Simulation summary

Compound & System & Method & Remark & Result \\
\hline
baddeleyite-type hafnium(IV) oxide & B$_{i}$ defect, net spin 1 μB at charge 0 and 0 μB at charge -1 & DFT-r2SCAN & one charge is never the lowest (negative U); the host also self-traps holes; such energies were too low in their lab check & vertical emission energy if radiative (hole capture at charge -1) 2.52 eV \\
gaseous PtOF⁻ & triplet, anion of: fluorooxoplatinum & ωB97X-D3(BJ) & - & zero-point energy 0.112 eV \\
a free-standing (100) film of 6 cation layers cut from antipolar orthorhombic (Pbca) Hf0.5Zr0.5O2 & indexed on a 10.0 × 5.2 × 5.1 Å cell, Hf and Zr in alternate planes, with 4 H2O taken up on each face per 27 Å² cell & one-shot HSE06 on r2SCAN+rVV10 orbitals and geometries & not checked against measurements & energy relative to the bulk monoclinic (P21/c) phase and free H2O at 0 K -119.6 meV per cation; energy of the crystal that it was cut from relative to the bulk monoclinic (P21/c) phase 54.8 meV per cation \\
clean (-111)-oriented slab of monoclinic ZrO$_{2}$ & etch step *ZrBr + HBr(g) → *ZrBr-Br + H (on 1 O) (HBr splitting its H-Br bond; once the site has reacted with 1 HBr), 1.33 nm² cell & rev-vdW-DF2//r2SCAN+rVV10 & not checked against measurements & adsorption energy before reaction (negative if bound) -0.64 eV \\